{"compound": "ordered Ta0.5Nb0.5Sb", "space_group": "#8", "method": "DFT-PBEsol", "lowest optical phonon frequency at Γ (imaginary shown as negative) [cm⁻¹]": 77.38}
{"compound": "CdZnAsBr", "space_group": "#160", "method": "PBE+D3(BJ)", "lowest optical phonon frequency at Γ (imaginary shown as negative) [cm⁻¹]": 16.08}
{"compound": "ordered GeS1.75Se0.25", "space_group": "#160", "method": "PET-OMAD-S (machine-learned potential)", "lowest optical phonon frequency at Γ (imaginary shown as negative) [cm⁻¹]": 83.23}
{"compound": "ZrTaNbVC4", "space_group": "#160", "method": "DFT-PBEsol", "lowest optical phonon frequency at Γ (imaginary shown as negative) [cm⁻¹]": 113.2}
{"compound": "CdZn3S2Se2", "space_group": "#156", "system": "4 GPa", "method": "DFT-PBE", "lowest optical phonon frequency at Γ (imaginary shown as negative) [cm⁻¹]": 29.80}
{"compound": "hexagonal close-packed Ti", "system": "under biaxial strain of -2.4% in the (0001) plane", "method": "vdW-DF-C09", "lowest optical phonon frequency at Γ (imaginary shown as negative) [cm⁻¹]": 120.9}
{"compound": "ordered K0.5Na0.5I", "space_group": "#166", "system": "under biaxial strain of +3% in the (0001) plane, other dimensions fixed", "method": "PET-MAD-S 1.6 (machine-learned potential)", "lowest optical phonon frequency at Γ (imaginary shown as negative) [cm⁻¹]": 47.99}
{"compound": "InS", "space_group": "#12", "system": "under biaxial strain of +3% in the (010) plane", "method": "PBE+D3(BJ)", "lowest optical phonon frequency at Γ (imaginary shown as negative) [cm⁻¹]": 57.93}
{"compound": "V3WO8", "space_group": "P2/m", "method": "SevenNet-l3i5 (machine-learned potential)", "remark": "doubtful: it relaxed to a cell whose proportions differ from the given one's by over 8%", "lowest optical phonon frequency at Γ (imaginary shown as negative) [cm⁻¹]": 82.88}
{"compound": "B3N2P", "space_group": "#8", "method": "MACE-MPA-0+D3(BJ) (machine-learned potential)", "remark": "doubtful: it relaxed to a cell whose proportions differ from the given one's by over 8%", "lowest optical phonon frequency at Γ (imaginary shown as negative) [cm⁻¹]": 220.0}
{"compound": "Ba2AlTaO6", "space_group": "#123", "method": "DFT-PBE", "lowest optical phonon frequency at Γ (imaginary shown as negative) [cm⁻¹]": 97.94}
{"compound": "cubic GaAs", "system": "under biaxial strain of -2% in the (001) plane", "method": "bond-order (force field)", "lowest optical phonon frequency at Γ (imaginary shown as negative) [cm⁻¹]": 311.2}
{"compound": "K3Li3PAs", "space_group": "R3m", "method": "DFT-PBEsol", "lowest optical phonon frequency at Γ (imaginary shown as negative) [cm⁻¹]": 62.29}
{"compound": "AlRuO3", "space_group": "#221", "method": "DFT-PBE", "remark": "not the ground state", "lowest optical phonon frequency at Γ (imaginary shown as negative) [cm⁻¹]": -220.7}
{"compound": "MoWS4", "space_group": "P-6m2", "system": "+2% biaxial strain in the (0001) plane", "method": "GFN1-xTB (tight binding)", "remark": "doubtful: it relaxed to a cell whose proportions differ from the given one's by over 8%", "lowest optical phonon frequency at Γ (imaginary shown as negative) [cm⁻¹]": 21.86}
{"compound": "ordered Hf0.5Zr0.5O2", "space_group": "#115", "system": "under biaxial strain of +0.5% in the (001) plane", "method": "DFT-PBEsol", "lowest optical phonon frequency at Γ (imaginary shown as negative) [cm⁻¹]": 86.75, "mean high-frequency relative permittivity": 5.371}